DFT results

With r2SCAN, we obtain for BCoTi (space group P6̄2m) an average QTAIM charge of Ti of 1.54 e, an average QTAIM charge of Co of -0.39 e and an average QTAIM charge of B of -1.14 e.
Calculations on AlMgRh₄Zn₂ (space group P4/mmm) with r2SCAN yield an average QTAIM charge of Mg of 1.60 e, an average QTAIM charge of Rh of -1.09 e, an average QTAIM charge of Zn of 0.39 e and an average QTAIM charge of Al of 2.00 e.